First-principles data

| compound | space group | theory | total magnetic moment per atom [μB per atom] |
|---|---|---|---|
| K2PdBr4Cl2 | I4/mmm, #139 | r2SCAN+rVV10 | 0.00 |
| AlAsO4 | P21/c, #14 | GGA-PBE | 0.00 |